CsYSiO4 (P21/m) by DFT-r2SCAN -> shortest Si–O bond length 1.62 Å, shortest Y–O bond length 2.27 Å, shortest Cs–O bond length 2.94 Å
HfZrC (C2/m) by DFT-r2SCAN -> shortest Hf–C bond length 2.26 Å, shortest Zr–C bond length 2.31 Å